Simulation summary

We ran PET-MAD-S 1.6 (machine-learned potential) on SrLaGa4 [I-4m2] and found that its volume per atom is 24.2 Å³ per atom.

We ran r²SCAN+rVV10 on Ca3In3S3I2Cl [Cm] and found that its volume per atom is 30.5 Å³ per atom.

We ran r²SCAN on LiAuO2 [C2/m] and found that its volume per atom is 11.2 Å³ per atom.

When LuInF4 [C2/c] is calculated with HSE03+SOC, the volume per atom is 19.1 Å³ per atom.

We ran MACE-MPA-0 (machine-learned potential) on Sc2ZrNbGe2 [P-4m2] and found that its volume per atom is 19.8 Å³ per atom.

We ran PET-MAD-S 1.6 (machine-learned potential) on NaAgYInI6 [R3] (-2% biaxial strain in the (0001) plane) and found that its volume per atom is 38.8 Å³ per atom.

When InAl5N4P2 [P3m1] is calculated with GGA-PBEsol, the volume per atom is 13.8 Å³ per atom.

When MgCdZnTeSe2 [Pm] is calculated with PET-OMat-S (machine-learned potential), the volume per atom is 28.9 Å³ per atom.